Simulation summary

Within HSE, Cs2HfCl4Br2 (C2/m) is found to have a formation enthalpy of -2.1 eV/atom.

Within HSE, a substitutional fluorine impurity at the oxygen site (F_{O}) (site 3 of 3) in Mg3Pb3P2TeO14 (P321, trigonal) (1-in-28 replacement) is found to have a calculated widest gap in the density of states around EF of 2.390 eV, a calculated ε(lowest unoccupied) − ε(highest occupied) of 1.710 eV, a net spin magnetization integrated over the cell of 1 Bohr magnetons and a maximum local spin moment of 0.178 Bohr magnetons. In experiments on undoped Mg3Pb3P2TeO14 (trigonal, P321), the band gap is 4.96 eV.